{"formula": "polar orthorhombic (Pca21) Hf0.5Zr0.5O2 with Sn on 6.25% of the cation sites", "case": "(001) film, εxx = εyy = +2%, single SQS cell (Hf15Zr15Sn2O64)", "xc": "r²SCAN+rVV10", "mean O bond length [Å]": 2.143}